Crystal  Symmetry  Case  Theory  Remark  Result
hcp ruthenium  -  uniaxial strain ε = -1.5% along [112̄0]  OFR2  -  density of states N(E) averaged over approximately EF ± 0.2 eV 0.801 states/eV per atom; Fermi-surface average of vF 6.555 10⁵ m/s; E_strained − E_unstrained 5.554 meV/atom; uniaxial stress (+ tensile, − compressive) -8.509 GPa
monoclinic C₂₄H₁₄N₂O₂Te₂  P2₁/c  -  r²SCAN+D3(BJ)  doubtful: two programs disagree under rVV10  CBM effective mass 4.74 m_e
SrTa4O11  P6322  +2% uniaxial strain along [1-100], other dimensions held  GGA-PBEsol  -  CBM effective mass 2.03 m_e
rhombohedral intermetallic MnAg₄Sn  R3m  -  r²SCAN  -  density of states N(E) averaged over approximately EF ± 0.4 eV 0.250 states/eV per atom; largest local magnetic moment (spin contribution) 4.691 μB